Computed values

At the r²SCAN level, Sc2TiRu3 (P4/mmm, #123) shows a states at the Fermi level per eV per atom of its element (Sc 3d) of 0.37, a states at the Fermi level per eV per atom of its element (Ti 3d) of 0.50 and a states at the Fermi level per eV per atom of its element (Ru 4d) of 0.46.
According to r²SCAN, Sr2AlRuO6 (Fm-3m, #225) has an elastic constant (C11) of 323 GPa, an elastic constant (C12) of 117 GPa and an elastic constant (C44) of 125 GPa.
According to r2SCAN+rVV10, SnOF2 (Pca2_1, #29) has an electrons per atom (filled shells, F 2p) of 5.6 and a band centre from the valence band top (filled shells, F 2p) of -2.21 eV.
According to r2SCAN+rVV10 shifted to the HSE06 gap, C6H8N2O4S (P2_1/m, #11) has an onset of direct absorption at 1 per μm of 4.66 eV, a calculated onset above band gap of 0.05 eV, an onset of direct absorption at 10 per μm of 4.66 eV, a direct absorption at 589 nm of 0.00 per μm and an efficiency of an ideal solar cell 0.5 μm thick by direct absorption of 0.0 %.
According to r²SCAN, CePd2Ge2 (I4/mmm) has an energy of formation of -0.84 eV per atom.
At the r2SCAN+rVV10 level, Cs2KPtO2 (Pnnm, #58) shows an electrons per atom (filled shells, Cs 5p) of 5.9, a band centre from the valence band top (filled shells, Cs 5p) of -9.81 eV, an electrons per atom (filled shells, K 3p) of 5.9, a band centre from the valence band top (filled shells, K 3p) of -14.99 eV, an electrons per atom (filled shells, Pt 5d) of 8.6 and a band centre from the valence band top (filled shells, Pt 5d) of -2.64 eV.
According to r²SCAN, calcium peroxide (Immm, #71) has an electron mass (along b) of 0.31 m_e, an electron mass (along a) of 0.99 m_e and an electron mass (along c) of 4.9 m_e.
At the r²SCAN level, MnRh4AgGa2 (P4/mmm, #123) shows a largest spin moment within a sphere of 3.78 μB.
According to r²SCAN, Y2CoPt (Pmc21) has a shear modulus of 30.0 GPa, a Young's modulus of 80.5 GPa, a Poisson ratio of 0.34, a density of 8.23 g/cm³, a hydrostatic bulk modulus of 83.2 GPa and a universal anisotropy index of 0.27.
At the r2SCAN + spin-orbit coupling level, Ba3Al2Sb4 (Pnma, #62) shows a valence spin splitting of 0.00 meV, a valence spin splitting coefficient α of 0.00 eV Å, a conduction spin splitting of 0.00 meV and a conduction spin splitting coefficient α of 0.00 eV Å.
At the HSE06 level, Tl2PbMnCl8 (P2/m) shows a calculated band gap of 0.37 eV.
According to r²SCAN, CuMn3Cr8S16 (R3m, #160) has a shear modulus of 33.7 GPa, a Young's modulus of 90.0 GPa, a Poisson ratio of 0.34, a density of 3.78 g/cm³, a hydrostatic bulk modulus of 91.8 GPa and a universal anisotropy index of 0.09.